Calculated properties

When SnSi$_{5}$ (P2/m, #10) is calculated with GFN1-xTB (tight binding), the shear modulus (Hill average) is 38.20 GPa, the Young's modulus (Hill average) is 98.64 GPa, the highest zone-centre vibration of the computed cell is 488.3 cm⁻¹, the Poisson's ratio (Hill average) is 0.291, the Vickers hardness (empirical estimate) is 5.769 GPa and the longitudinal speed of sound in a polycrystal is 6.495 km/s.
We ran PET-OMat-S (machine-learned potential) on ScCoTeSe (P3m1) and found that its shear modulus (Hill average) is 23.83 GPa, its Young's modulus (Hill average) is 62.92 GPa, its elastic constant C11 is 89.91 GPa, its elastic constant C12 is 33.21 GPa, its elastic constant C13 is 45.60 GPa and its elastic constant C33 is 100.5 GPa.
When Hg$_{3}$Zn$_{2}$Te$_{5}$ (Imm2, #44) is calculated with MACE-MPA-0 (machine-learned potential), the shear modulus (Hill average) is 16.00 GPa, the Young's modulus (Hill average) is 41.98 GPa, the highest zone-centre vibration of the computed cell is 162.3 cm⁻¹, the Poisson's ratio (Hill average) is 0.312, the longitudinal speed of sound in a polycrystal is 2.956 km/s and the transverse speed of sound in a polycrystal is 1.545 km/s.
We ran SevenNet-0+D3(BJ) (machine-learned potential) on Sn$_{3}$S$_{4}$Se$_{2}$ (C2/m, #12) and found that its shear modulus (Hill average) is 15.17 GPa, its Young's modulus (Hill average) is 38.28 GPa and its Poisson's ratio (Hill average) is 0.262.
We ran PET-MAD-S 1.6+D3(BJ) (machine-learned potential) on Nb2Br3Cl5 (P1) and found that its shear modulus (Hill average) is 8.84 GPa, its Young's modulus (Hill average) is 22.67 GPa, its highest zone-centre vibration of the computed cell is 363.1 cm⁻¹ and its energy of mixing from NbCl4 and NbBr4 in the C2/m structure is 9.215 meV/atom.
We ran Stillinger-Weber (force field) on CdHgSTe (R3m, #160) and found that its shear modulus (Hill average) is 20.70 GPa, its Young's modulus (Hill average) is 54.72 GPa, its elastic constant C11 is 79.91 GPa, its elastic constant C12 is 38.34 GPa, its elastic constant C13 is 34.35 GPa and its elastic constant C33 is 85.65 GPa.
When In$_{5}$As$_{4}$Sb (I$\bar{4}$m2, #119) is calculated with PBEsol, the shear modulus (Hill average) is 24.47 GPa, the Young's modulus (Hill average) is 63.54 GPa, the elastic constant C11 is 90.64 GPa, the elastic constant C12 is 25.71 GPa, the elastic constant C13 is 41.65 GPa and the elastic constant C33 is 73.14 GPa.
We ran SevenNet-0+D3(BJ) (machine-learned potential) on BeHg$_{3}$Zn$_{2}$S$_{6}$ (Cm, #8) and found that its shear modulus (Hill average) is 17.58 GPa, its Young's modulus (Hill average) is 48.28 GPa and its Poisson's ratio (Hill average) is 0.373.
We ran PET-OMAD-S (machine-learned potential) on Cs2BrCl (Fm-3m) and found that its shear modulus (Hill average) is 8.85 GPa, its Young's modulus (Hill average) is 22.52 GPa, its highest zone-centre vibration of the computed cell is 93.26 cm⁻¹, its energy of mixing from CsBr and CsCl in the Pm-3m structure is 7.354 meV/atom, its Poisson's ratio (Hill average) is 0.273 and its longitudinal speed of sound in a polycrystal is 2.536 km/s.
When Na$_{2}$BrCl (P4/mmm, #123) is calculated with PBEsol, the shear modulus (Hill average) is 13.64 GPa, the Young's modulus (Hill average) is 34.40 GPa, the energy of mixing from NaCl and NaBr in the Fm-3m structure is 11.82 meV/atom, the Poisson's ratio (Hill average) is 0.261, the longitudinal speed of sound in a polycrystal is 3.883 km/s and the transverse speed of sound in a polycrystal is 2.209 km/s.
We ran PBEsol on GeSi$_{3}$C$_{3}$Sn (Cm, #8) (remark: doubtful) and found that its shear modulus (Hill average) is 104.3 GPa, its Young's modulus (Hill average) is 254.0 GPa, its Poisson's ratio (Hill average) is 0.217, its Vickers hardness (empirical estimate) is 15.76 GPa, its longitudinal speed of sound in a polycrystal is 7.858 km/s and its transverse speed of sound in a polycrystal is 4.723 km/s.
We ran SevenNet-0 (machine-learned potential) on InAg$_{2}$AuO$_{2}$ (P2$_{1}$/m, #11) and found that its shear modulus (Hill average) is 6.51 GPa, its Young's modulus (Hill average) is 18.66 GPa and its highest zone-centre vibration of the computed cell is 576.4 cm⁻¹.
When Cd4Te3Se (P-43m) is calculated with revPBE+D3(BJ), the shear modulus (Hill average) is 11.47 GPa, the Young's modulus (Hill average) is 31.74 GPa, the energy of mixing from CdTe and CdSe in the F-43m structure is 8.172 meV/atom, the Poisson's ratio (Hill average) is 0.383, the longitudinal speed of sound in a polycrystal is 3.233 km/s and the transverse speed of sound in a polycrystal is 1.407 km/s.
When KMnS2 (C2/c) is calculated with SevenNet-0 (machine-learned potential), the shear modulus (Hill average) is 3.12 GPa, the Young's modulus (Hill average) is 8.37 GPa, the Poisson's ratio (Hill average) is 0.343, the longitudinal speed of sound in a polycrystal is 2.226 km/s, the transverse speed of sound in a polycrystal is 1.089 km/s and the elastic Debye temperature is 124.6 K.
When Al$_{3}$PAs$_{2}$ (P3m1, #156) is calculated with PET-OMat-S (machine-learned potential), the shear modulus (Hill average) is 41.65 GPa, the Young's modulus (Hill average) is 104.7 GPa, the elastic constant C11 is 134.6 GPa, the elastic constant C12 is 44.45 GPa, the elastic constant C13 is 35.79 GPa and the elastic constant C33 is 144.7 GPa.
When TaMo (Pm$\bar{3}$m, #221) is calculated with EAM (force field), the shear modulus (Hill average) is 86.68 GPa, the Young's modulus (Hill average) is 229.6 GPa, the energy of mixing from Mo and Ta in the Im-3m structure is -82.66 meV/atom, the Poisson's ratio (Hill average) is 0.324, the longitudinal speed of sound in a polycrystal is 4.923 km/s and the transverse speed of sound in a polycrystal is 2.511 km/s.